Calculated properties

Within HSE, huanzalaite (MgWO4) is found to have a lattice contribution to the a-axis thermal conductivity at 300 K (HSE06 + BTE) of 6.06 W/m·K, a bb component of the lattice thermal conductivity tensor at 300 K (BTE with HSE06 force constants) of 4.45 W/m·K, a lattice part of the thermal conductivity parallel to c at 300 K (Boltzmann transport theory, HSE06 hybrid DFT) of 8.91 W/m·K, a phonon mean-free-path at a normalised accumulated thermal conductivity of 0.5 at 300 K (Peierls–Boltzmann equation, HSE06) of 24.0 nm, a mean phonon thermal conductivity κ_ph at 300 K for isotopically pure material (Boltzmann transport, HSE06) of 6.53 W/m·K and a Γ_4ph/Γ_total of heat-carrying modes (300 K, BTE, HSE06) of 4.8 %.

Föppl-structure Li2O2 was studied in HSE, where its lattice contribution to the a-axis thermal conductivity at 300 K (HSE06 + BTE) equals 5.21 W/m·K, its bb component of the lattice thermal conductivity tensor at 300 K (BTE with HSE06 force constants) equals 5.21 W/m·K, its lattice part of the thermal conductivity parallel to c at 300 K (Boltzmann transport theory, HSE06 hybrid DFT) equals 4.39 W/m·K, its phonon mean-free-path at a normalised accumulated thermal conductivity of 0.5 at 300 K (Peierls–Boltzmann equation, HSE06) equals 4.1 nm, its mean phonon thermal conductivity κ_ph at 300 K for isotopically pure material (Boltzmann transport, HSE06) equals 4.98 W/m·K and its Γ_4ph/Γ_total of heat-carrying modes (300 K, BTE, HSE06) equals 23.0 %.

CdAl4As4S [R3m, #160] was studied in HSE, where its lattice contribution to the a-axis thermal conductivity at 300 K (HSE06 + BTE) equals 25.28 W/m·K, its bb component of the lattice thermal conductivity tensor at 300 K (BTE with HSE06 force constants) equals 25.28 W/m·K, its lattice part of the thermal conductivity parallel to c at 300 K (Boltzmann transport theory, HSE06 hybrid DFT) equals 8.68 W/m·K, its phonon mean-free-path at a normalised accumulated thermal conductivity of 0.5 at 300 K (Peierls–Boltzmann equation, HSE06) equals 93.1 nm, its mean phonon thermal conductivity κ_ph at 300 K for isotopically pure material (Boltzmann transport, HSE06) equals 19.99 W/m·K and its Γ_4ph/Γ_total of heat-carrying modes (300 K, BTE, HSE06) equals 14.0 %.

Mg2InSbN4 [Pmn21, #31] was studied in HSE, where its lattice contribution to the a-axis thermal conductivity at 300 K (HSE06 + BTE) equals 62.71 W/m·K, its bb component of the lattice thermal conductivity tensor at 300 K (BTE with HSE06 force constants) equals 39.02 W/m·K, its lattice part of the thermal conductivity parallel to c at 300 K (Boltzmann transport theory, HSE06 hybrid DFT) equals 49.81 W/m·K, its phonon mean-free-path at a normalised accumulated thermal conductivity of 0.5 at 300 K (Peierls–Boltzmann equation, HSE06) equals 301.5 nm, its mean phonon thermal conductivity κ_ph at 300 K for isotopically pure material (Boltzmann transport, HSE06) equals 51.84 W/m·K and its Γ_4ph/Γ_total of heat-carrying modes (300 K, BTE, HSE06) equals 3.2 %.

Within HSE, AgZnInTe3 [Cm, #8] is found to have a lattice contribution to the a-axis thermal conductivity at 300 K (HSE06 + BTE) of 2.90 W/m·K, a bb component of the lattice thermal conductivity tensor at 300 K (BTE with HSE06 force constants) of 3.28 W/m·K, a lattice part of the thermal conductivity parallel to c at 300 K (Boltzmann transport theory, HSE06 hybrid DFT) of 2.67 W/m·K, a phonon mean-free-path at a normalised accumulated thermal conductivity of 0.5 at 300 K (Peierls–Boltzmann equation, HSE06) of 133.0 nm, a mean phonon thermal conductivity κ_ph at 300 K for isotopically pure material (Boltzmann transport, HSE06) of 2.98 W/m·K and a Γ_4ph/Γ_total of heat-carrying modes (300 K, BTE, HSE06) of 23.0 %.

Within HSE, zircon-type YAsO4 [I41/amd] is found to have a lattice contribution to the a-axis thermal conductivity at 300 K (HSE06 + BTE) of 10.22 W/m·K, a bb component of the lattice thermal conductivity tensor at 300 K (BTE with HSE06 force constants) of 10.22 W/m·K, a lattice part of the thermal conductivity parallel to c at 300 K (Boltzmann transport theory, HSE06 hybrid DFT) of 16.75 W/m·K, a phonon mean-free-path at a normalised accumulated thermal conductivity of 0.5 at 300 K (Peierls–Boltzmann equation, HSE06) of 31.5 nm, a mean phonon thermal conductivity κ_ph at 300 K for isotopically pure material (Boltzmann transport, HSE06) of 12.41 W/m·K and a Γ_4ph/Γ_total of heat-carrying modes (300 K, BTE, HSE06) of 6.0 %.

Ag2ZnSiO4 [Pc, #7] was studied in HSE, where its lattice contribution to the a-axis thermal conductivity at 300 K (HSE06 + BTE) equals 1.05 W/m·K, its bb component of the lattice thermal conductivity tensor at 300 K (BTE with HSE06 force constants) equals 0.88 W/m·K, its lattice part of the thermal conductivity parallel to c at 300 K (Boltzmann transport theory, HSE06 hybrid DFT) equals 1.04 W/m·K, its phonon mean-free-path at a normalised accumulated thermal conductivity of 0.5 at 300 K (Peierls–Boltzmann equation, HSE06) equals 13.4 nm, its mean phonon thermal conductivity κ_ph at 300 K for isotopically pure material (Boltzmann transport, HSE06) equals 0.98 W/m·K and its Γ_4ph/Γ_total of heat-carrying modes (300 K, BTE, HSE06) equals 31.6 %.

Within HSE, CaBi4O9 [P2/c] is found to have a lattice contribution to the a-axis thermal conductivity at 300 K (HSE06 + BTE) of 1.35 W/m·K, a bb component of the lattice thermal conductivity tensor at 300 K (BTE with HSE06 force constants) of 1.29 W/m·K, a lattice part of the thermal conductivity parallel to c at 300 K (Boltzmann transport theory, HSE06 hybrid DFT) of 1.73 W/m·K, a phonon mean-free-path at a normalised accumulated thermal conductivity of 0.5 at 300 K (Peierls–Boltzmann equation, HSE06) of 16.0 nm, a mean phonon thermal conductivity κ_ph at 300 K for isotopically pure material (Boltzmann transport, HSE06) of 1.45 W/m·K and a Γ_4ph/Γ_total of heat-carrying modes (300 K, BTE, HSE06) of 13.2 %.

Sc2Se3 [Fddd, #70] was studied in HSE, where its lattice contribution to the a-axis thermal conductivity at 300 K (HSE06 + BTE) equals 4.06 W/m·K, its bb component of the lattice thermal conductivity tensor at 300 K (BTE with HSE06 force constants) equals 4.19 W/m·K, its lattice part of the thermal conductivity parallel to c at 300 K (Boltzmann transport theory, HSE06 hybrid DFT) equals 3.82 W/m·K, its phonon mean-free-path at a normalised accumulated thermal conductivity of 0.5 at 300 K (Peierls–Boltzmann equation, HSE06) equals 59.9 nm, its mean phonon thermal conductivity κ_ph at 300 K for isotopically pure material (Boltzmann transport, HSE06) equals 4.07 W/m·K and its Γ_4ph/Γ_total of heat-carrying modes (300 K, BTE, HSE06) equals 4.0 %.

Within HSE, SnVO4 [Cmmm, #65] (remark: without scattering by spins) is found to have a lattice contribution to the a-axis thermal conductivity at 300 K (HSE06 + BTE) of 18.56 W/m·K, a bb component of the lattice thermal conductivity tensor at 300 K (BTE with HSE06 force constants) of 13.15 W/m·K, a lattice part of the thermal conductivity parallel to c at 300 K (Boltzmann transport theory, HSE06 hybrid DFT) of 24.10 W/m·K, a mean phonon thermal conductivity κ_ph at 300 K for isotopically pure material (Boltzmann transport, HSE06) of 18.88 W/m·K and a HSE06 BTE lattice thermal conductivity κ_L in the best-conducting direction at 300 K of 24.10 W/m·K.

Within HSE, Lu2GeTe [R-3m] (remark: without scattering by electrons; metallic, and in good metals electrons carry most of the heat; the lattice part leaves out scattering by electrons, so may be too high) is found to have a lattice contribution to the a-axis thermal conductivity at 300 K (HSE06 + BTE) of 10.66 W/m·K, a bb component of the lattice thermal conductivity tensor at 300 K (BTE with HSE06 force constants) of 10.66 W/m·K, a lattice part of the thermal conductivity parallel to c at 300 K (Boltzmann transport theory, HSE06 hybrid DFT) of 8.93 W/m·K, a mean phonon thermal conductivity κ_ph at 300 K for isotopically pure material (Boltzmann transport, HSE06) of 10.29 W/m·K and a HSE06 BTE lattice thermal conductivity κ_L in the best-conducting direction at 300 K of 10.66 W/m·K.

ZnAlPS [R3m, #160] was studied in HSE, where its lattice contribution to the a-axis thermal conductivity at 300 K (HSE06 + BTE) equals 23.29 W/m·K, its bb component of the lattice thermal conductivity tensor at 300 K (BTE with HSE06 force constants) equals 23.29 W/m·K, its lattice part of the thermal conductivity parallel to c at 300 K (Boltzmann transport theory, HSE06 hybrid DFT) equals 19.73 W/m·K, its phonon mean-free-path at a normalised accumulated thermal conductivity of 0.5 at 300 K (Peierls–Boltzmann equation, HSE06) equals 167.9 nm, its mean phonon thermal conductivity κ_ph at 300 K for isotopically pure material (Boltzmann transport, HSE06) equals 22.95 W/m·K and its Γ_4ph/Γ_total of heat-carrying modes (300 K, BTE, HSE06) equals 8.3 %.

ordered BeTe0.5Se0.5 [I-42d, #122] was studied in HSE, where its lattice contribution to the a-axis thermal conductivity at 300 K (HSE06 + BTE) equals 46.13 W/m·K, its bb component of the lattice thermal conductivity tensor at 300 K (BTE with HSE06 force constants) equals 46.13 W/m·K, its lattice part of the thermal conductivity parallel to c at 300 K (Boltzmann transport theory, HSE06 hybrid DFT) equals 46.78 W/m·K, its phonon mean-free-path at a normalised accumulated thermal conductivity of 0.5 at 300 K (Peierls–Boltzmann equation, HSE06) equals 178.4 nm, its mean phonon thermal conductivity κ_ph at 300 K for isotopically pure material (Boltzmann transport, HSE06) equals 75.84 W/m·K and its Γ_4ph/Γ_total of heat-carrying modes (300 K, BTE, HSE06) equals 6.0 %.

Within HSE06+D3, InSe3 [P1, #1] is found to have a lattice contribution to the a-axis thermal conductivity at 300 K (HSE06 + BTE) of 2.12 W/m·K, a bb component of the lattice thermal conductivity tensor at 300 K (BTE with HSE06 force constants) of 0.60 W/m·K, a lattice part of the thermal conductivity parallel to c at 300 K (Boltzmann transport theory, HSE06 hybrid DFT) of 0.84 W/m·K, a Γ_4ph/Γ_total of heat-carrying modes (300 K, BTE, HSE06) of 9.9 %, a HSE06 BTE lattice thermal conductivity κ_L in the best-conducting direction at 300 K of 2.12 W/m·K and a phonon mean-free-path at a normalised accumulated thermal conductivity of 0.5 at 300 K (Peierls–Boltzmann equation, HSE06) of 12.0 nm.

Within HSE, Co4ZnGa11 [P2/m] (remark: without scattering by electrons; metallic, and in good metals electrons carry most of the heat; the lattice part leaves out scattering by electrons, so may be too high) is found to have a lattice contribution to the a-axis thermal conductivity at 300 K (HSE06 + BTE) of 3.14 W/m·K, a bb component of the lattice thermal conductivity tensor at 300 K (BTE with HSE06 force constants) of 2.27 W/m·K, a lattice part of the thermal conductivity parallel to c at 300 K (Boltzmann transport theory, HSE06 hybrid DFT) of 3.05 W/m·K, a mean phonon thermal conductivity κ_ph at 300 K for isotopically pure material (Boltzmann transport, HSE06) of 2.83 W/m·K and a HSE06 BTE lattice thermal conductivity κ_L in the best-conducting direction at 300 K of 3.15 W/m·K.

Within HSE, ZnAl2GeN4 [I-42m, #121] is found to have a lattice contribution to the a-axis thermal conductivity at 300 K (HSE06 + BTE) of 83.40 W/m·K, a bb component of the lattice thermal conductivity tensor at 300 K (BTE with HSE06 force constants) of 83.40 W/m·K, a lattice part of the thermal conductivity parallel to c at 300 K (Boltzmann transport theory, HSE06 hybrid DFT) of 75.46 W/m·K, a phonon mean-free-path at a normalised accumulated thermal conductivity of 0.5 at 300 K (Peierls–Boltzmann equation, HSE06) of 330.9 nm, a mean phonon thermal conductivity κ_ph at 300 K for isotopically pure material (Boltzmann transport, HSE06) of 88.78 W/m·K and a Γ_4ph/Γ_total of heat-carrying modes (300 K, BTE, HSE06) of 2.5 %.